Computed values

According to r²SCAN, a Cd_{i} center in La2AgIn8 (P4/mmm, #123) has a Cd binding energy (one added atom) of -0.08 eV, a ΔV on adding one Cd atom of 19.5 Å^3 and a change in the cell's net magnetic moment due to a single cadmium interstitial of 0.00 Bohr magnetons.
At the r2SCAN+rVV10 level, a Cd_{i} center in ordered Mg0.5Hg0.5Se0.5S0.5 (R3m, #160) (remark: with one Hg atom pushed out of its site, with the framework broken) shows a Cd binding energy (one added atom) of -1.01 eV.